DFT results

When the (O$_{\mathrm{i}}$ + O$_{\mathrm{i}}$) complex in A-lanthana (charge state -2, 6-fold coordinated O site, C1 symmetry) is calculated with HSE06 at r²SCAN's lattice, the length of the defect's shortest oxygen–oxygen bond in a supercell of 70 sites with one k-point is 1.433 Å and the average distance of 3 La neighbors from the defect's O closest to La, 70-site supercell with one k-point is 2.575 Å.
When an O atom (bonded to O, and to Ge of the surface) of intact adsorbed O3 on uncovered (100) face of Si$_{0.5}$Ge$_{0.5}$, reconstructed into asymmetric dimers with primitive (2×2) periodicity (surface concentration Γ = 0.82 nm⁻²) is calculated with r²SCAN+rVV10 (remark: one random arrangement of the alloy; at best metastable, as a reacted form is lower), the d(O–O) is 1.40 Å, the adsorbate–surface O–Ge bond length is 1.87 Å and the height above the topmost non-hydrogen atom of the adsorbate-free surface is 1.3 Å.